{"compound": "intermetallic NdNi4In", "space_group": "F-43m", "method": "SevenNet-0 (machine-learned potential)", "remark": "without LO-TO splitting", "highest zone-center phonon [cm⁻¹]": 249}
{"compound": "intermetallic RhCu3Al4", "space_group": "P4/mmm", "method": "HSE06 hybrid DFT", "remark": "without LO-TO splitting", "highest zone-center phonon [cm⁻¹]": 354}
{"compound": "KB3S5", "space_group": "P1", "system": "+2.4% uniaxial strain along [010]", "method": "DFT (PBEsol)", "remark": "without LO-TO splitting", "highest zone-center phonon [cm⁻¹]": 955}
{"compound": "intermetallic Pd9Al2Cd", "space_group": "P-3m1", "method": "r2SCAN meta-GGA", "remark": "without LO-TO splitting", "highest zone-center phonon [cm⁻¹]": 232}